monoclinic HfO2 [P2_1/c], pair made of C at the O position and a vacant O site, O sites: CN = 4 to Hf, d_avg = 2.20 Å, and CN = 3 to Hf, d_avg = 2.08 Å, M = 0 μB (q = +2), 1 μB (q = +1), metastable at q = +2 / HISS (remark: one charge is never the lowest (negative U); a lower electronic state was found; such values missed their lab check) / vertical emission energy if radiative (electron capture at charge +2) 0.72 eV / vertical photoionization energy (electron release from charge +1) 5.84 eV
gas-phase protolysis ScCp2Cl + HI → ScCpClI + CpH / ωB97X-D3(BJ) / H-C distance (new bond in the second product) 1.11 Å / H-C Mayer bond order (new bond in the second product) 0.92
As dangling bond (backed by one Al, one Ga and one In) with added O near the interface of Al2O3 on As-terminated In0.5Ga0.5As(001), in In0.5Ga0.5As, 0.8 Å from the lower As-terminated In0.5Ga0.5As(001)/Al2O3 interface (no. 2) / DFT-HSE06 (remark: one site in one model; the passivant also bonds to other atoms) / net spin moment (charge state 0) 1 μB / length of the O atom's shortest bond, to Al (charge state 0) 1.757 Å / intrinsic atomic orbital (IAO) charge of the O atom (charge state 0) -0.80 e / largest Hirshfeld spin of one atom, on As (charge state 0) 0.41 μB
amorphous In-Ga mixed oxide with a molar In-to-Ga ratio of 1:2, O atom (bonded to 2 In and 1 Ga; 2.92 Å from the defect) at an O vacancy holding two H (charge 0; as two H on metals; the missing O was bonded to 3 Ga; nearest metals Ga at 1.9 Å, Ga at 2.3 Å, Ga at 2.7 Å, Ga at 3.0 Å and Ga at 3.3 Å) / HSE06 on r2SCAN geometries (remark: such values missed their lab check; a learned potential made the glass; includes a lasting rearrangement of the glass) / quadrupole coupling C_Q of ¹⁷O 5.01 MHz
Si-site P-doped Si3Ge (P-4m2, P/(P+Si) = 0.521%, N_P = 1.9×10²⁰ cm⁻³), ordered-alloy host, neutral dopant superlattice, 4 Si nearest neighbors, lattice fixed at the undoped r2SCAN value, -42m site, without SOC / DFT-r2SCAN (remark: the same calculation in HSE06 missed its lab check; another form is close in energy, and other methods may prefer it) / calculated change in the band gap (undoped host with as many electrons in jellium) 0.001 eV
zinc-blende GaP, antisite P on the Ga sublattice, total magnetization (μB): 0 for q = +2, 1 for q = +1 / DD-r2SCAN (remark: such barriers missed their lab check, and real ones can be far lower) / classical capture barrier from the configuration-coordinate curves (hole capture at charge +1) 0.15 eV / Marcus capture barrier (hole capture at charge +1) 0.22 eV
tetragonal SrTiO3 [I4/mcm], Ir at the Ti position, charge +1, spin 1, about C1 symmetry, nucleus: Sr with 12 O at 2.64 to 2.87 Å, 3.4 Å from the atom with the most spin / PBEsol on HSE06 geometries (remark: some of the distortion may be the host's own; the isotropic part lacks core polarization) / isotropic ⁸⁷Sr hyperfine coupling a -1.05 MHz / axial ⁸⁷Sr hyperfine coupling b (A∥ = a + 2b) -0.22 MHz
slab of Si(111) whose top-layer atoms are each capped with one H, etch step (*Si)SiI3 + HF(g) → *SiH + SiI3F(g) (HF breaking the last Si-Si back bond), cell area 1.15 nm² / HSE06-D3(BJ)//r2SCAN+rVV10 with a ωB97M-V cluster correction (remark: r2SCAN+rVV10 missed its lab check on barriers; a lower path may exist) / activation barrier (from the adsorbed state) 2.26 eV / transition-state energy (relative to the separated reactants) 2.07 eV / reverse barrier (from the adsorbed products) 3.21 eV
the reaction Sc(Me-amd)Cp2* → Sc(Me-amd)(Cp)* + (Cp)* on Al/Sc-terminated Al3Sc(111), Me-amd: N,N'-dimethylacetamidinate / rev-vdW-DF2 (remark: this method puts whole depositions too far uphill) / reaction energy (each species adsorbed separately) -1.14 eV
4H-SiC, Cd at the C position, 4H phase, C h-site, charge q = 0, 2 unpaired spins, defect density 1e20 cm⁻³ / r2SCAN + T-matrix and Boltzmann transport (remark: this method missed its lab check; leaves out scattering by the defect's spin or reorientation) / mean phonon-defect scattering rate from the mass change alone (2 THz) 1.2 ns⁻¹ / mean phonon-defect scattering rate from the mass change alone (3 THz) 8.9 ns⁻¹ / mean phonon-defect scattering rate from the mass change alone (4 THz) 61 ns⁻¹ / mean phonon-defect scattering rate from the mass change alone (6 THz) 340 ns⁻¹ / mean phonon-defect scattering rate from the mass change alone (8 THz) 82 ns⁻¹ / mean phonon-defect scattering rate from the mass change alone (12 THz) 75 ns⁻¹
pristine Cu(111) surface, reaction SiHMe3 → SiMe3* + H* (dissociative adsorption), 0.88 nm² supercell / r2SCAN+rVV10 / Si-H distance at the transition state (a bond that the reaction breaks) 1.82 Å / lower bound on the transition state's imaginary frequency 203 cm-1
CH3 adsorbed on the mixed aluminum/cobalt-terminated (110) face of CoAl already covered with 6.6 Al(CH3) species per square nanometer, supercell area of 0.91 nm² / RPBE//rev-vdW-DF2 (remark: the same calculation in rev-vdW-DF2 missed its lab check on clean surfaces; the layer rearranges into a higher form than its reference, and a lower one may exist) / adsorption energy (negative if bound) -0.43 eV / change in adsorption energy from the clean surface (positive if weaker) 1.27 eV